DFT results

* O vacancy with added H near the interface of Al2O3 on GaN(0001), 0.8 Å into the amorphous Al2O3 from interface 1, the Ga face, (0001), of GaN against Al2O3: r2SCAN meta-GGA (remark: one site in one model; not checked against measurements) binding energy (positive if bound) relative to interstitial H 5.1 Å into the amorphous Al2O3 (Fermi level at the CBM of GaN) 0.51 eV